Computed values

CsKSe3 in Cmc2_1 (bands: hse06, direction: fastest, kelvin: 300, field: 100, length: 50, screening: 0.11) was studied in ensemble Monte Carlo (on r2SCAN's valleys corrected by HSE06, with an input set by hand) (remark: with an input chosen by hand), where its longitudinal electron mobility (∥ E, Monte Carlo) equals 47 cm²/(V s).
Y2Nb2C3 in C2/m was studied in r2SCAN with the coupling to phonons, where its γ (r2SCAN, with SOC correction if any) equals 9.08 mJ/(mol K²).
Tc3Fe13 in Amm2 was studied in r2SCAN meta-GGA, where its cell volume per atom equals 12.2 Å³ per atom.
Within strained cells' stresses (r2SCAN+rVV10), Cs2RbAg3P2 in R-3m is found to have an AMSET input longitudinal modulus of 35 GPa.
Within r2SCAN meta-GGA, CaCuIn2(0 1 0) in Cmcm is found to have a surface energy σ of 0.70 J m⁻².
Y3AlC in Pm-3m was studied in r2SCAN+rVV10, where its theoretical density equals 4.38 g/cm³, its E_hull (compound itself excluded from the hull) equals -92 meV per atom, its cohesion energy equals 5.44 eV/atom and its total DOS at the Fermi energy equals 0.09 per eV per atom.
Within HSE06 hybrid DFT, zinc-blende BeS in F-43m is found to have a calculated lowest direct bandgap of 6.80 eV.
Within r2SCAN meta-GGA, Al2SbP in R3m is found to have a compression modulus of 68 GPa.